Calculated properties

| Formula | Symmetry | Case | Method | Remark | Result |
|---|---|---|---|---|---|
| Ti₅Si₃ (titanium silicide) | P6₃/mcm, no. 193 | vanadium on the silicon site | DFT (r2SCAN) | - | magnetic moment of V 0.58 μB; relaxation volume 3.0 Å³; shortest V-Ti distance 2.60 Å; shortest V-Si distance 2.80 Å |
| an extra V atom in amorphous Cu50Zr50 | - | relaxed from the largest voids, mean over sites | DFT (r2SCAN) | a learned potential made the glass | magnetic moment of V (at rest) 1.70 μB; distance from V to its nearest atom (at rest) 2.49 Å |